{"compound": "W on Ga's site near the interface of amorphous HfO2 on amorphous InGa3Zn2O8", "system": "1.5 Å into the amorphous InGa3Zn2O8 from interface 1", "method": "TASK", "remark": "one site in one model; one charge is only metastable; the glass itself may hold the carrier; includes a wider rearrangement of the stack", "E_t − E_v (+3/+2), a-InGa3Zn2O8 [eV]": 3.03, "E_t − E_v (+2/0), a-InGa3Zn2O8 [eV]": 3.59}
{"compound": "N_O point defect close to the interface of amorphous Al2O3 on amorphous InGa3Zn2O8", "system": "distance to interface 1 = 0.7 Å, in a-Al2O3, Al coordination number 3", "method": "TASK", "remark": "one site in one model; one charge is only metastable; the glass itself may hold the carrier; includes a wider rearrangement of the stack; not converged with the cell's size; the same calculation in HSE06 missed its lab check", "E_t − E_v (+2/+1), a-InGa3Zn2O8 [eV]": -0.01}